DFT results

When Ta4GeB3 (P63/mmc) is calculated with r2SCAN, the nearest-neighbour Ta–B distance is 2.23 Å and the nearest-neighbour Ta–Ge distance is 2.71 Å.

We ran r²SCAN+rVV10 on orthorhombic K2UOS3 (Immm) and found that its nearest-neighbour U–O distance is 2.08 Å, its nearest-neighbour U–S distance is 2.48 Å and its nearest-neighbour K–S distance is 3.18 Å.

When monoclinic intermetallic HfZr5Rh6 (C2/m) is calculated with r2SCAN, the nearest-neighbour Hf–Rh distance is 2.71 Å and the nearest-neighbour Zr–Rh distance is 2.72 Å.

We ran r2SCAN on SrIr2GeSi (P4/nmm) and found that its nearest-neighbour Ir–Si distance is 2.45 Å, its nearest-neighbour Ir–Ge distance is 2.51 Å and its nearest-neighbour Sr–Ir distance is 3.22 Å.

When monoclinic Tl2Ca(SeO3)2 (C2/m) is calculated with r²SCAN+rVV10, the nearest-neighbour Se–O distance is 1.69 Å, the nearest-neighbour Ca–O distance is 2.34 Å and the nearest-neighbour Tl–O distance is 2.62 Å.

When triclinic C9H6N2S (P-1) is calculated with r²SCAN+rVV10, the nearest-neighbour C–H distance is 1.08 Å, the nearest-neighbour C–N distance is 1.16 Å, the nearest-neighbour spacing d(C–C) is 1.38 Å and the nearest-neighbour C–S distance is 1.72 Å.

We ran r2SCAN on orthorhombic calcium yttrium iridium germanide CaYIr2Ge4 (Immm) and found that its nearest-neighbour Ir–Ge distance is 2.45 Å, its nearest-neighbour spacing d(Ge–Ge) is 2.46 Å, its nearest-neighbour Ca–Ge distance is 2.93 Å and its nearest-neighbour Y–Ir distance is 3.13 Å.

We ran r²SCAN+rVV10 on tetragonal barium scandium antimonide BaScSb (P4/nmm) and found that its nearest-neighbour Sc–Sb distance is 3.04 Å and its nearest-neighbour Ba–Sb distance is 3.54 Å.